Computed values

Compound  Symmetry  Case  Functional  Remark  Result  expt.
ordered In₀.₈₇₅Al₀.₁₂₅As  Pmm2  -  HSE06  -  computed largest spacing between adjacent energy levels near the Fermi level 0.621 eV; computed E_gap (HOMO-LUMO) 0.621 eV  -
bismuth tetratitanate (Bi₂Ti₄O₁₁)  P1̄  Se on the O site (Se_O) (site 5 of 6), substitution level 1/22  HSE06  doubtful: the cells may differ in a second way, such as a distortion that only some of them made, so their differences needn't come from the stated change  computed largest spacing between adjacent energy levels near the Fermi level 3.297 eV; computed E_gap (HOMO-LUMO) 3.297 eV  undoped Bi2Ti4O11 (monoclinic, C2/c): optical gap 3.24 eV (powder, UV-Vis diffuse reflectance)
SnGe₂C  P6̄m2  neutral Ge monovacancy (V_Ge) (next to 4 Ge), supercell size: 32 atoms, reference: pure elements  LDA  doubtful: it includes the strain energy of another functional's geometry  energy of formation 1.27 eV  -
SrCaCu₂F₈  I4̄  -  HSE06  -  computed E_gap (HOMO-LUMO) 4.958 eV; largest local magnetic moment (spin contribution) 0.841 Bohr magnetons  -
Mn₆Co₅Ni  Immm  (0 0 1)-oriented surface, film 18.0 angstroms in thickness  r2SCAN+rVV10  -  electronic density of states near the Fermi level (within about 0.2 eV) 0.689 states/eV per atom; electron spin polarization in an energy window around EF 61.23 %; largest local magnetic moment (spin contribution) 3.719 Bohr magnetons  -
anti-CdI2-type dititanium oxide  P3̄m1  S on the O site (S_O), substitution level 1/9  HISS  -  electronic density of states near the Fermi level (within about 0.4 eV) 0.244 states/eV per atom  -
MgAl₂Se₄  P4̄2m  As on the Se site (As_Se), substitution level 1/16  v2-sregTM  -  total magnetization of the cell 0.993 Bohr magnetons; largest local magnetic moment (spin contribution) 0.350 Bohr magnetons  -
PbSnS2  C2/m  (010) surface, 12.3 Å film  r2SCAN  doubtful: the cells may differ in a second way, such as a distortion that only some of them made, so their differences needn't come from the stated change  ionization potential (IP) 4.55 eV  -
Ta₂Fe₃Co  P6₃/mmc  -  HSE06  -  electronic density of states near the Fermi level (within about 0.4 eV) 0.559 states/eV per atom; electron spin polarization in an energy window around EF 47.52 %; largest local magnetic moment (spin contribution) 3.081 Bohr magnetons  -
NbMo₄  I4/m  Zr on the Nb site (Zr_Nb), substitution level 1/5  PET-OMAD-S (machine-learned potential)  -  substitutional energy 0.23 eV  -
MnP-type FeAs  Pnma  (001) surface, 11.8 Å film  HSE06  not the ground state; doubtful: it includes the strain energy of another functional's geometry  E_surf 0.43 J/m²  -
Mg₂In₇  P3̄1m  (101̄0)-oriented surface, film 10.3 angstroms in thickness  PBEsol  -  electronic density of states near the Fermi level (within about 0.2 eV) 0.458 states/eV per atom  -
Ca4Mg  Cc  neutral N interstitial, 30-atom cell  HSE06  -  electronic density of states near the Fermi level (within about 0.4 eV) 0.781 states/eV per atom  -
LaIr₄B₄  P4₂/n  (0 0 1)-oriented surface, film 4.0 angstroms in thickness  r2SCAN  -  electronic density of states near the Fermi level (within about 0.2 eV) 0.373 states/eV per atom  -
Ga3TeSeS  Cm  -  r2SCAN+D3(BJ)  -  volume per atom 25.7 Å^3/atom  -
ordered BaS₀.₂₅Se₀.₇₅  R3̄m  -  HISS  -  computed minimum vertical band gap 3.385 eV; reciprocal of the direction-averaged inverse hole effective mass 0.544 m_0  -